First-principles data

| Formula | Symmetry | Functional | Result |
|---|---|---|---|
| Ba6Si2Bi | Immm | DFT (r2SCAN) | nearest neighbours (Si–Si) 2.46 Å; nearest neighbours (Ba–Si) 3.31 Å; nearest neighbours (Ba–Bi) 3.63 Å |
| Ni3La2 | Cmce | DFT (r2SCAN) | nearest neighbours (Ni–Ni) 2.48 Å; nearest neighbours (La–Ni) 2.92 Å |
| titanium monofluoride (TiF) | P3m1 | r2SCAN+U+rVV10 | nearest neighbours (Ti–F) 2.10 Å |
| Zn6Ag2Cu | Cmmm | DFT (r2SCAN) | nearest neighbours (Cu–Zn) 2.46 Å; nearest neighbours (Ag–Zn) 2.74 Å |